First-principles data

formula; space group; functional; resistivity times mean free path along worst axis [×10⁻¹⁶ Ω m²]; spin polarisation of current [%]
LiCr3Cl8; R-3m; r2SCAN+U+rVV10; 148; 100
CuMnPtO6; C2/c; r2SCAN+U; 94.3; 100